Simulation summary

K<sub>2</sub>PtS<sub>2</sub> [#12], iron on the platinum site (FePt), 1 in 7 by PET-OMat-S (machine-learned potential) -> substitution energy 0.95 eV
WSiC2 [R3m], B substituting for Si, 1 in 7 by optB88-vdW (remark: doubtful: it includes the strain energy of another functional's geometry) -> substitution energy 1.10 eV